Formula & Space group & Case & Functional & Remark & ²⁷Al Fermi contact coupling A$_{iso}$ [MHz] & b(²⁷Al) = (A$_{∥}$ − A$_{iso}$)/2 [MHz] \\
\hline
wurtzite AlN & P6$_{3}$mc, #186 & C on the N site paired with Ti on the Al site, charge -1, spin 1/2, about Cs symmetry, nucleus: Al with 4 N at 1.85 to 1.91 Å, 3.14 Å from the atom with the most spin, mean of 2 alike & r²SCAN on HSE06 geometries & the isotropic part lacks core polarization & 11.1 & 1.25 \\
theta-Al$_{2}$O$_{3}$ & - & Ga on the Al site paired with an Al vacancy, charge -2, spin 1/2, on the Al site with 4 O at a mean 1.77 Å and the Al site with 4 O at a mean 1.77 Å, about C1 symmetry, nucleus: Al with 6 O at 1.81 to 2.09 Å, part of the defect, 6.33 Å from the atom with the most spin & hybrid DFT (HSE06) & the isotropic part lacks core polarization & -0.03 & 0.07 \\